r2SCAN gives the neutral iridium vacancy (V_Ir) in skutterudite iridium triantimonide (in the antimony-rich limit, using a cell of 32 atoms) (remark: doubtful) an E_f of 1.78 eV.